crystal, symmetry, case, theory, remark, "distance from the Ar atom to its nearest neighbour, C (charge +2) [Å]", "distance from the Ar atom to its nearest neighbour, C (charge 0) [Å]", "distance from the Ar atom to its nearest neighbour, C (charge -2) [Å]"
B4C, Cm, interstitial Ar, HSE06 hybrid DFT, the guest may have taken a host atom's site, 1.70, 1.71, 1.73